Experimentally, NaI (Fm-3m) has an electron affinity of 1.5 eV. We ran TPSS on the NaI(110) surface (space group Fm-3m) (11.3 Å film) and found that its electron affinity χ is 2.12 eV. When an ultrathin sheet of CdCl2 (space group R-3m) (2 layers) is calculated with r2SCAN, the electron affinity χ is 4.01 eV.